Computed values

At the r2SCAN ΔSCF on r2SCAN+rVV10 geometries level, a Pt atom (bonded to 4 C, and to Ta of the surface) of intact adsorbed Pt(MeCp)Me3 on TaN(100) (cubic, clean, distorted) (surface concentration Γ = 0.65 nm⁻²) (remark: not checked against measurements; the thin slab distorts; the surface is metastable, as it has a lower form; partly dissociated, with a bond stretched by over 18%; the slab is probably too thin, so it may be 0.4 eV off; less sure for a transition metal in a compound) shows a core-level Pt 4f7/2 binding-energy shift (relative to Pt bonded to 8 C in gaseous Pt(MeCp)Me3, after adding the adsorbate-free surface's work function) of -2.60 eV, an initial-state part of the Pt 4f7/2 shift (relative to Pt bonded to 8 C in gaseous Pt(MeCp)Me3, after adding the adsorbate-free surface's work function) of -0.43 eV and a final-state (screening) part of the Pt 4f7/2 shift (relative to Pt bonded to 8 C in gaseous Pt(MeCp)Me3, after adding the adsorbate-free surface's work function) of -2.17 eV.